Computed values

LDA predicts that a two-dimensional structure of ordered W0.5Mo0.5Te2 has an ionization energy of 5.06 eV.
PBEsol predicts that a two-dimensional structure of PbMnCl2I2 has an ionization energy of 5.88 eV.
PBEsol gives a two-dimensional structure of PbBi2Se4 an ionization energy of 5.91 eV.
PBEsol predicts that a two-dimensional structure of CdCl2 has an ionization energy of 7.90 eV.
PBEsol gives a two-dimensional structure of As2Se3 (+2.4% uniaxial strain along a shortest lattice vector, other dimensions held) an ionization energy of 5.28 eV.
optB88-vdW gives a two-dimensional structure of WSeTe (remark: doubtful) an ionization energy of 5.40 eV.
PBEsol gives a two-dimensional structure of CrFeBr6 (-1.6% biaxial strain in its plane) (remark: not the ground state) an ionization energy of 6.23 eV.
r2SCAN+D3(BJ) gives a two-dimensional structure of Sb2SeTe2 (+1.5% uniaxial strain along a shortest lattice vector, other dimensions held) (remark: doubtful) an ionization energy of 5.15 eV.